Computed values

At the DFT (r2SCAN) level, Ti2WMoSi4 in Pmm2 shows a density of states N(E) averaged over approximately E_F ± 0.4 eV of 0.405 states/eV per atom. According to PBEsol+D3(BJ), a sheet of CdZnCl4 in C2/m (2 layers) has an ionization potential (IP) of 7.9 eV. According to DFT (PBEsol), W2PN3 in Cm (remark: doubtful) has an ε_s of 17. According to DFT (PBE), the (010) surface of BaPd2SbBi in Pmm2 (7.3 Å film) has a surface energy of 0.6 J m-2.